cubic BaCl2, +1% strain applied along the [001] axis
functional: PBEsol
remark: doubtful
electron effective mass: 0.89 m_e

ScSbSe2Te (R3m), +0.8% biaxial strain in the (0001) plane
functional: PBE+D3(BJ)
lattice constant a: 4.010 Å
lattice constant c: 57.36 Å
density: 5.642 g/cm³
mean distance to the nearest neighbour: 2.823 Å
shortest distance from Se to its first shell of neighbours: 2.646 Å
longest distance from Se to its first shell of neighbours: 2.976 Å

Ge3Si5 (Cm), +0.75% uniaxial strain along [100]
functional: GFN1-xTB (tight binding)
remark: doubtful
electron effective mass: 0.29 m_e

Hf3Ti6Fe4As (P63/mmc, #194)
functional: PBE
formation energy: -0.30 eV/atom

body-centered cubic Nb, (001)-plane biaxial strain: +2%
functional: optB88-vdW
remark: doubtful
energy relative to the unstrained cell: 8.901 meV/atom

SnGeC2 (Cm, #8), (001)-plane biaxial strain: -0.5%
functional: PBEsol
hole mass (harmonic mean over directions): 0.378 m_e
energy relative to the unstrained cell: 1.001 meV/atom
mean in-plane stress, positive in tension: -2.071 GPa

HfO2 (Pca21, #29), -2.4% uniaxial deformation along [010], cell otherwise fixed
functional: vdW-DF
energy relative to the unstrained cell: 7.687 meV/atom
uniaxial stress, positive in tension: -8.828 GPa

CsCu2Br3 (Cmcm, #63), -1% strain applied along the [010] axis
functional: r2SCAN
hole mass (harmonic mean over directions): 2.010 m_e
energy relative to the unstrained cell: 0.146 meV/atom
uniaxial stress, positive in tension: -0.098 GPa